Computed values

DFT (r2SCAN) gives GdBiCu2O2S2 (P4mm) an electron DOS effective mass of 0.33 m_e, a conduction-band effective DOS at 300 K of 4.7e+18 cm^-3, a splitting between the lowest CB and the next like-spin CB of 1.05 eV, a hole effective mass of 3.0 m_e, a density of states effective mass of holes of 9.3 m_e and a hole effective density of states (Nv) at 300 K of 7.1e+20 cm^-3.

DFT (r2SCAN) predicts that TaHf4C5 (R-3m) has an elastic constant C11 of 540 GPa, an elastic constant C12 of 123 GPa, an elastic constant C13 of 130 GPa, an elastic constant C33 of 530 GPa, an elastic constant C44 of 215 GPa and an elastic constant C14 of 12.3 GPa.

DFT (r2SCAN) gives Zn2AgZr3 (P4/mmm) a bare conduction-electron plasma energy Ep of 3.22 eV, a minimum principal-axis bare plasma energy ħω_p,min of 2.88 eV, an energy of the lowest plasmon mode of 14.01 eV, a −ε′/ε″ (633 nm) of 0.12, a solar-weighted absorptance of an optically thick sample of 43 % and a daylight transmission at 10 nm thickness of 24 %.

r²SCAN+rVV10 gives Tl5Te3 (I4/mcm) a N(EF) of 0.31 per eV per atom.

DFT (r2SCAN) gives Nb2Rh3Pt3 (Pmmm) a R at λ = 450 nm of 64 %, a R at λ = 550 nm of 61 %, a R at λ = 633 nm of 63 % and a R at λ = 650 nm of 64 %.

DFT (r2SCAN) gives Ni3La2Si2 (C2/m) a mean Bader basin volume V_Bader of La of 22.7 Å^3, a mean Bader basin volume V_Bader of Ni of 15.5 Å^3 and a mean Bader basin volume V_Bader of Si of 16.5 Å^3.

DFT (r2SCAN) predicts that IrPdLiF6 (P-31c) has a volume of 12.0 Å³/atom.

DFT (r2SCAN) predicts that KTlHg2F8 (P2/m) has an E_form of -1.98 eV atom⁻¹.